ωB97M-V//r2SCAN+rVV10 predicts that the reaction OH* + MeSO3H → O3SMe* + H2O (surface group's replacement) on amorphous SiO2 with 4.1 OH/nm² (1.45 nm² cell) (remark: not checked against measurements; one patch of a glass that a learned potential made) has an activation barrier from the adsorbed state of 0.94 eV, an E_TS − E(separated reactants) of -0.19 eV and a reverse reaction barrier relative to the adsorbed product state of 0.73 eV.
r2SCAN gives an O atom (bonded to 3 In and 1 Zn; 3.21 Å from the defect) at interstitial H (charge +1; as a hydroxyl; nearest metals In at 2.5 Å, In at 2.7 Å, In at 2.7 Å, Zn at 2.7 Å and Ga at 2.7 Å) in amorphous InGaZnO4 generated with a cooling rate of 3 K/ps (remark: not checked against measurements; a learned potential made the glass; without the cell's charged background, about 0.2 eV higher per unit of positive charge; with the core hole its sign may differ) an O 1s binding energy shift without final-state effects, relative to the O average in the defect-free film of 0.25 eV and a defect-induced initial-state shift in the O 1s binding energy of the same atom of 0.12 eV.